{"compound": "sulvanite Cu3NbSe4", "space_group": "P-43m", "system": "(100) surface", "method": "DFT (r2SCAN)", "ionization potential [eV]": 4.72}
{"compound": "rhombohedral KCd₂Zn₂P₃", "space_group": "#166", "method": "DFT (r2SCAN)", "net magnetic moment μ [μB per atom]": 0.00}
{"compound": "tetragonal KRuP", "space_group": "#129", "method": "DFT (r2SCAN)", "bulk modulus K [GPa]": 21}
{"compound": "InGa35Se36", "space_group": "P3m1", "method": "HSE06+D3", "cell volume per atom [Å3/atom]": 23.8}
{"compound": "Rb2TiO3", "space_group": "Cmce", "method": "r2SCAN+rVV10", "rigidity modulus [GPa]": 16, "tensile modulus [GPa]": 43}
{"compound": "orthorhombic Th₂ZnGa₃", "space_group": "#69", "method": "DFT (PBEsol)", "net magnetic moment μ [μB per atom]": 0.00}
{"compound": "orthorhombic CaRhAs₂", "space_group": "#63", "method": "DFT (r2SCAN)", "rigidity modulus [GPa]": 28, "tensile modulus [GPa]": 76}
{"compound": "tetragonal S12A7", "space_group": "#82", "system": "Al-site Mn", "method": "the study of a defect (r2SCAN, along one configuration coordinate)", "FWHM of the defect emission band at 300 K [eV]": 0.83, "HR factor of the defect": 20.5}
{"compound": "cubic Ti₃NbN₄", "space_group": "#221", "system": "dilute Au impurity", "method": "DFT (r2SCAN)", "E_sol(Au) [eV]": 4.86, "gold solution energy E_sol at saturation [eV]": 4.87, "change in supercell volume due to one Au atom [Å^3]": 15.6}
{"compound": "orthorhombic Sc₂PtSi₃", "space_group": "#69", "system": "(111) face", "method": "RPA, on RPBE's structures", "ΔE_ads of CO at the RPA level [eV]": -0.61}
{"compound": "tetragonal ZnMn₂S₄", "space_group": "#141", "method": "hybrid DFT (HSE06)", "theoretical density [g/cm3]": 3.87, "energy relative to competing phases [meV atom⁻¹]": 160}
{"compound": "Fe3InGe2", "space_group": "P6/mmm", "system": "(0001) surface", "method": "DFT (r2SCAN)", "surface energy [J/m2]": 1.41}
{"compound": "orthorhombic EuBN", "space_group": "#63", "method": "DFT (r2SCAN)", "net magnetic moment μ [μB per atom]": 0.00}
{"compound": "triclinic ZnNi₉O₁₀", "space_group": "#2", "method": "r2SCAN+U", "OH* binding free energy ΔG_OH [eV]": 1.96, "oxygen evolution overpotential η [V]": 0.74, "ΔG_O* − ΔG_OH* [eV]": 1.97, "abs(ΔG_O* − ΔG_OH* − 1.6 eV) [eV]": 0.37}
{"compound": "hexagonal lithium zinc antimonide", "method": "DFT (r2SCAN)", "formation enthalpy [eV atom⁻¹]": -0.45}
{"compound": "hexagonal ZrMoN₂", "space_group": "#194", "system": "neutral N vacancy, at the N-rich extreme", "method": "DFT (r2SCAN)", "formation energy E_f [eV]": 1.14}